Simulation summary

| compound | symmetry | theory | remark | ΔE$_{f}$ [eV/atom] | experiment |
|---|---|---|---|---|---|
| hexagonal Ti$_{6}$Ge$_{2}$Pt | P-62m, #189 | PET-OMat-S (machine-learned potential) | - | -0.62 | - |
| FePdNi2Pt | P1 | PBEsol | - | -0.08 | - |
| hexagonal Ni$_{2}$PdCo | P-6m2, #187 | BEEF-vdW | doubtful: it includes the strain energy of another functional's geometry | 0.09 | - |
| Sr2SiO4 | Fddd | LDA | doubtful: it includes the strain energy of another functional's geometry | -3.35 | Sr2SiO4 (phase not stated): formation enthalpy -2302.9 kJ/mol (298 K) |
| orthorhombic Y$_{2}$Mg | Cmcm, #63 | SG4 | doubtful: it includes the strain energy of another functional's geometry | -0.07 | - |
| hexagonal Mg$_{2}$Ge$_{3}$O$_{8}$ | P6$_{3}$mc, #186 | r2SCAN | - | -2.17 | - |
| tetragonal Ag$_{3}$Ti$_{2}$ | P4/nmm, #129 | HSE06 | doubtful: it includes the strain energy of another functional's geometry | 0.05 | - |
| Sr2IrBiO6 | P-1 | HSE06 | not the ground state; doubtful | -1.69 | - |